Simulation summary

| Compound | Space group | Method | Result |
|---|---|---|---|
| Cs2MnZr3O8 | #160 | r²SCAN+U | EFG Vzz (Mn) 5.96 ×10²¹ V/m²; EFG asymmetry parameter η at the Mn site 0.00; Mn quadrupolar coupling constant CQ (absolute value) 47.6 MHz; highest Mn NQR frequency 14.3 MHz; EFG Vzz (Zr) 12.0 ×10²¹ V/m²; EFG asymmetry parameter η at the Zr site 0.02 |
| Mg(H2PO4)2·2H2O | #14 | r²SCAN+rVV10 | EFG Vzz (Mg) 0.26 ×10²¹ V/m²; EFG asymmetry parameter η at the Mg site 0.36; Mg quadrupolar coupling constant CQ (absolute value) 1.25 MHz; highest Mg NQR frequency 0.365 MHz; EFG Vzz (P) 3.53 ×10²¹ V/m²; EFG asymmetry parameter η at the P site 0.97 |
| W3GaAl3Ge2 | #5 | DFT-r2SCAN | EFG Vzz (Ga) -3.14 ×10²¹ V/m²; EFG asymmetry parameter η at the Ga site 0.06; Ga quadrupolar coupling constant CQ (absolute value) 13.0 MHz; highest Ga NQR frequency 6.49 MHz; EFG Vzz (Ge) -6.64 ×10²¹ V/m²; EFG asymmetry parameter η at the Ge site 0.10 |
| Bi2HgNpO8 | #65 | DFT-r2SCAN | EFG Vzz (Bi) -19.1 ×10²¹ V/m²; EFG asymmetry parameter η at the Bi site 0.39; Bi quadrupolar coupling constant CQ (absolute value) 195 MHz; highest Bi NQR frequency 32.1 MHz |
| Y6AgZn3 | #11 | DFT-r2SCAN | EFG Vzz (Ag) 7.64 ×10²¹ V/m²; EFG asymmetry parameter η at the Ag site 0.45 |
| perovskite CdVO3 | #62 | r²SCAN+U | EFG Vzz (Cd) -6.23 ×10²¹ V/m²; EFG asymmetry parameter η at the Cd site 0.41; EFG Vzz (V) -3.23 ×10²¹ V/m²; EFG asymmetry parameter η at the V site 0.73; V quadrupolar coupling constant CQ (absolute value) 4.06 MHz; highest V NQR frequency 0.821 MHz |
| In2Po5 | #12 | r²SCAN+rVV10 | EFG Vzz (In) -6.45 ×10²¹ V/m²; EFG asymmetry parameter η at the In site 0.14; In quadrupolar coupling constant CQ (absolute value) 120 MHz; highest In NQR frequency 20.0 MHz |
| Ba6Te3Se2S | #12 | r²SCAN+rVV10 | EFG Vzz (Se) -1.46 ×10²¹ V/m²; EFG asymmetry parameter η at the Se site 0.31; EFG Vzz (S) -0.62 ×10²¹ V/m²; EFG asymmetry parameter η at the S site 0.74; S quadrupolar coupling constant CQ (absolute value) 1.04 MHz; highest S NQR frequency 0.563 MHz |
| Tl3Bi3US8 | #166 | r²SCAN+rVV10 | EFG Vzz (Tl) -7.46 ×10²¹ V/m²; EFG asymmetry parameter η at the Tl site 0.30; EFG Vzz (Bi) 6.57 ×10²¹ V/m²; EFG asymmetry parameter η at the Bi site 0.73; Bi quadrupolar coupling constant CQ (absolute value) 67.0 MHz; highest Bi NQR frequency 10.7 MHz |
| RaMg(CO3)2 | R-3m | DFT-r2SCAN | EFG Vzz (Ra) 13.8 ×10²¹ V/m²; EFG asymmetry parameter η at the Ra site 0.00; EFG Vzz (Mg) 0.29 ×10²¹ V/m²; EFG asymmetry parameter η at the Mg site 0.00; Mg quadrupolar coupling constant CQ (absolute value) 1.40 MHz; highest Mg NQR frequency 0.420 MHz |
| C12H11Br2NO4 | P-1 | r²SCAN+rVV10 | EFG Vzz (N) -8.81 ×10²¹ V/m²; EFG asymmetry parameter η at the N site 0.21; N quadrupolar coupling constant CQ (absolute value) 4.36 MHz; highest N NQR frequency 3.50 MHz |
| AcAgOS | #129 | DFT-r2SCAN | EFG Vzz (Ag) -0.66 ×10²¹ V/m²; EFG asymmetry parameter η at the Ag site 0.00; EFG Vzz (Ac) 20.8 ×10²¹ V/m²; EFG asymmetry parameter η at the Ac site 0.00; EFG Vzz (O) 0.61 ×10²¹ V/m²; EFG asymmetry parameter η at the O site 0.00 |